HSE06 ΔSCF on r2SCAN+rVV10 geometries predicts that a surface Al atom (bonded to 3 O, and to O of the adsorbate; 0.3 Å above the adsorbate-free surface's top heavy atom) beside intact adsorbed EtCOOH on bare α-Al2O3(0001) (coverage 0.73 per nm²) (remark: its calibration, in a metal, may not carry over; at best metastable, as a reacted form is lower) has an E<sub>B</sub>(Al 2p3/2) (adsorbate-free surface E<sub>vac</sub> = 0, calibrated to one experimental line) of 78.50 eV.